First-principles data

Calculations on silicon-site nickel in 3C-silicon carbide (space group F-43m) (3C polytype, charge +1, spin 1/2, about C3v symmetry, nucleus: Ni with 4 C at 1.92 to 1.93 Å, part of the defect and with the most spin) with HSE06 (remark: transition-metal guests' couplings missed their lab check; much of the isotropic part may be the PAW potential's error; the orbital term is left out, and may be large) yield a Fermi contact term for ⁶¹Ni of 30.4 MHz. With r²SCAN on HSE06 geometries, we obtain for zirconium-site nickel in monoclinic zirconia (space group P2_1/c) (charge -1, spin 1/2, about C1 symmetry, nucleus: Ni with 6 O at 1.86 to 2.19 Å, part of the defect and with the most spin) (remark: transition-metal guests' couplings missed their lab check; much of the isotropic part may be the PAW potential's error; the orbital term is left out, and may be large) a Fermi contact term for ⁶¹Ni of 31.8 MHz. With DD-PBE0 on HSE06 geometries, we obtain for selenium at a substitutional site paired with the nickel interstitial in silicon-I (charge +1, spin 1/2, about Cs symmetry, nucleus: Ni with 5 Si at 2.31 to 2.41 Å and 1 Se at 2.43 Å, part of the defect, 4.6 Å from the atom with the most spin) (remark: transition-metal guests' couplings missed their lab check; probably depends on the cell's size) a Fermi contact term for ⁶¹Ni of -162 MHz and a b(⁶¹Ni) (A∥ = a_iso + 2b) of 3.17 MHz.